First-principles data

We ran r2SCAN on lanthanum aluminum silicide (LaAl2Si2) (P-3m1) (ε_biax = +3% in the (0001) plane) and found that its strain normal to the (0001) plane is -2.236 %.